Task: estimate the harmonic transition-state theory on optB88-vdW//rev-vdW-DF2 result for the loss of one O atom from adsorbed HCOOH to the Mo(110) surface, leaving CHOH* and O*, at an oxygen precoverage of 10.7 atoms per nm² (1.12 nm² cell) (remark: the same calculation in rev-vdW-DF2 missed its lab check on clean surfaces' barriers; the layer has a lower arrangement that the search missed; the barrier may be far too high, as the path may not begin at the reactant's lowest pose; counts from the reactant's rearranged layer; the top may be too high, as its layer is in a higher form than the reactant's; any barrier to entering the layer is left out).
Answer: log10 of the reactive sticking coefficient at 300 °C, neglecting site blocking by the layer -5.0